Calculated properties

With r2SCAN+U, we obtain for usovite-type Ba2CaCoV2F14 an electrons per atom (filled shells, F 2p) of 5.7 and a band centre from the valence band top (filled shells, F 2p) of -4.69 eV.
With r2SCAN, we obtain for Co2Pd in P-3m1 an interband ε2 (3 eV) of 11 and an interband ε2 (5 eV) of 4.6.